Computed values

Calculations on tetragonal Ti2N (P4/mmm) with DFT-r2SCAN yield a B0 of 213 GPa.
Calculations on rhombohedral ordered Hf0.4Ti0.6N (R-3m) with DFT-r2SCAN yield a B0 of 274 GPa.
Calculations on monoclinic SmTaO4 (P2/c) with DFT-r2SCAN yield a B0 of 163 GPa.
Calculations on orthorhombic Y2ZnS4 (Pnma) with DFT-r2SCAN yield a B0 of 70 GPa.
With r2SCAN+rVV10, we obtain for monoclinic AgCd2GaSe2S2 (Cm) a B0 of 52 GPa.
Calculations on cubic Rh7Ga (Fm-3m) with DFT-r2SCAN yield a B0 of 263 GPa.
With DFT-r2SCAN, we obtain for TbPt2In (P63/mmc) a B0 of 136 GPa.
Calculations on ZnSb2Te4 (R-3m) with r2SCAN+rVV10 yield a B0 of 34 GPa.
Calculations on LaZrSb (I4/mmm) with DFT-r2SCAN yield a B0 of 72 GPa.
Calculations on TaReSi (Ima2) with DFT-r2SCAN yield a B0 of 274 GPa.
Calculations on orthorhombic Nb3Ir5 (Amm2) with DFT-r2SCAN yield a B0 of 293 GPa.
With DFT-PBEsol, we obtain for orthorhombic Mo16FeNi31 (Fmm2) a B0 of 261 GPa.
With r2SCAN+rVV10, we obtain for monoclinic Sc6S5 (C2/m) a B0 of 99 GPa.
With DFT-r2SCAN, we obtain for Heusler Pd2MnSb (Fm-3m) a B0 of 133 GPa.
Calculations on monoclinic V15MoC8 (Cm) with DFT-r2SCAN yield a B0 of 240 GPa.
With DFT-r2SCAN, we obtain for orthorhombic Hf2O (Pnnm) a B0 of 183 GPa.